The (100) surface of Ba2HfSe4 (I4/mmm) (5.1 Å film) was studied in GGA-PBEsol, where its surface formation energy equals 0.32 J m⁻². ordered Zr0.5Ti0.5Pd3 (No. 194) was studied in EAM (force field), where its Debye temperature from elastic constants equals 237.9 K. A (100) slab of Sc3SiSe (about 15 Å thick, orientation given in the ordered crystal's axes, with iron in place of the outermost scandium) was studied in GGA-PBEsol, where its work function Φ equals 4.50 eV. Within LDA, Al_Zn in chalcopyrite zinc silicon nitride (1-in-8 replacement) (remark: doubtful: it includes the strain energy of another functional's geometry) is found to have a substitution energy of 0.09 eV. Zn_Co (next to 8 Co and 4 Cr) in CrCo3 (No. 123) (1-in-24 replacement) was studied in PBEsol+DMFT, where its largest screened d-shell local moment in the paramagnetic phase equals 0.787 μB and its maximum instantaneous local moment of a d shell equals 2.230 μB. Within GGA-PBEsol, the (100) facet of BaMn2Ge2 (No. 139) (t_film = 6.0 Å) is found to have an average distance from each atom to its closest neighbor of 2.535 angstrom, an extent of the slab's atomic coordinates along the surface normal of 4.516 angstrom and a shortest nearest-neighbor distance of 2.314 angstrom. Within optPBE-vdW, a (101) slab of Zr4GaSi (about 8 Å thick, orientation given in the ordered crystal's axes, with aluminum in place of the outermost gallium) is found to have a work function Φ of 3.73 eV. Neutral C_i in Hf3Ta2NbC6 (No. 2) (supercell of 24 atoms) was studied in r²SCAN, where its max. displacement of host atoms equals 0.225 angstrom.